First-principles data

AuCu₄In₃Sn₄ [I4̄2m, no. 121] | LAK (remark: doubtful) | D(E) averaged from about 0.4 eV below to about 0.4 eV above E_F 0.348 states/eV per atom